Simulation summary

amorphous indium-zinc oxide (1:1 In:Zn), O atom (bonded to 1 In and 3 Zn; 3.61 Å from the defect) at interstitial H (charge -1; as a hydroxyl; nearest metals Zn at 2.5 Å, In at 2.6 Å, In at 2.7 Å, Zn at 2.8 Å and In at 2.8 Å)
functional: HSE06 on r2SCAN geometries
remark: such values missed their lab check; a learned potential made the glass; it may ionize in a larger cell; metals trap two of the electrons, and in HSE06 such forms are almost never as stable as charge +1; includes a lasting rearrangement of the glass
¹⁷O QCC (C_Q): -2.93 MHz